Ag6Mo2O7ClF3 in P3m1
functional: r2SCAN
strongest IR peak position: 788 cm^-1
integrated intensity of the strongest infrared absorption band: 4837 km/mol
sum of IR intensities: 9266 km/mol
highest longitudinal-optic (LO) polar mode frequency: 854 cm^-1

FeON in I4/mmm
functional: r2SCAN and PBEsol+U
strongest IR peak position: 288 cm^-1
integrated intensity of the strongest infrared absorption band: 1813 km/mol
sum of IR intensities: 3494 km/mol
highest longitudinal-optic (LO) polar mode frequency: 563 cm^-1

CdSb2 in Pna21
functional: r2SCAN+rVV10 and r2SCAN
strongest IR peak position: 116 cm^-1
integrated intensity of the strongest infrared absorption band: 23.6 km/mol
sum of IR intensities: 125 km/mol
highest longitudinal-optic (LO) polar mode frequency: 186 cm^-1

Gd(NO3)(OH)2 in P21
functional: r2SCAN+rVV10 and HSE06
strongest IR peak position: 1522 cm^-1
integrated intensity of the strongest infrared absorption band: 1064 km/mol
sum of IR intensities: 5113 km/mol
highest longitudinal-optic (LO) polar mode frequency: 3737 cm^-1